{"formula": "CsYbS2", "sg": "P63/mmc", "case": "P substituting for S, 1 in 16", "xc": "SOGGA", "remark": "doubtful: it includes the strain energy of another functional's geometry", "substitutional energy [eV]": 3.54}
{"formula": "BaSrS2O8", "sg": "P-3m1", "case": "N substituting for O (1-fold site), 1 in 24", "xc": "rMS-RPBEl", "remark": "doubtful: it includes the strain energy of another functional's geometry", "substitutional energy [eV]": 5.17}
{"formula": "Rb2VF2Cl4", "sg": "C2/m", "case": "O substituting for Cl (site 1 of 2), 1 in 16", "xc": "DFT (PBEsol)", "substitutional energy [eV]": -0.84}
{"formula": "4Hb-TaS₂", "sg": "No. 194", "case": "Nb_Ta center (site 1 of 2), 1 out of 12", "xc": "DFT (PBEsol)", "remark": "doubtful: it includes the strain energy of another functional's geometry", "substitutional energy [eV]": -0.05}
{"formula": "hexagonal Ti₄ZnInN₂", "sg": "No. 187", "case": "C_N center, 1 out of 8", "xc": "SevenNet-l3i5 (machine-learned potential)", "substitutional energy [eV]": 1.67}
{"formula": "BaAu3Si", "sg": "I4mm", "case": "Li substituting for Au (9-fold site), 1 in 15", "xc": "hybrid DFT (HSE06)", "substitutional energy [eV]": -0.11}
{"formula": "alpha-Sn", "sg": "No. 227", "case": "Mg_Sn center, 1 out of 32", "xc": "DFT (r2SCAN)", "substitutional energy [eV]": 0.82}
{"formula": "tetragonal Hf₂Ge", "sg": "No. 140", "case": "Lu_Hf center, 1 out of 16", "xc": "r2SCAN+SOC", "remark": "doubtful: it includes the strain energy of another functional's geometry", "substitutional energy [eV]": 0.45}
{"formula": "monoclinic InGa₅PAs₅", "sg": "No. 6", "case": "Cd_Ga center (site 4 of 5), 1 out of 10", "xc": "r2SCAN+D3(BJ)", "substitutional energy [eV]": 1.28}
{"formula": "monoclinic La₂Ag₂Al₃", "sg": "No. 12", "case": "Zn_Al center (5-fold site), 1 out of 12", "xc": "DFT (r2SCAN)", "substitutional energy [eV]": 0.21}
{"formula": "orthorhombic SnGe₅Si₈", "sg": "No. 44", "case": "C_Ge center (site 3 of 5), 1 out of 10", "xc": "DFT (PBEsol)", "remark": "doubtful", "substitutional energy [eV]": 1.74}
{"formula": "Ce2Fe12P7", "sg": "P-6", "case": "As substituting for P (site 1 of 3), 1 in 14", "xc": "DFT (PBEsol)", "substitutional energy [eV]": 1.51}
{"formula": "FeSb2Se4", "sg": "P-1", "case": "Br substituting for Se (site 2 of 4), 1 in 16", "xc": "DFT (PBEsol)", "remark": "not the ground state; doubtful: the cells may differ in a second way, such as a distortion that only some of them made, so their differences needn't come from the stated change", "substitutional energy [eV]": -0.51}
{"formula": "cubic Si", "sg": "No. 206", "case": "Na_Si center, 1 out of 64", "xc": "DFT (r2SCAN)", "remark": "doubtful", "substitutional energy [eV]": 2.27}
{"formula": "rhombohedral V₂O₃", "case": "Sb_V center, 1 out of 16", "xc": "hybrid DFT (HSE06)", "remark": "doubtful: it includes the strain energy of another functional's geometry", "substitutional energy [eV]": 6.11}
{"formula": "monoclinic Nb₂O₂F₃", "sg": "No. 15", "case": "Cl_O center, 1 out of 8", "xc": "MACE-MPA-0 (machine-learned potential)", "substitutional energy [eV]": 3.41}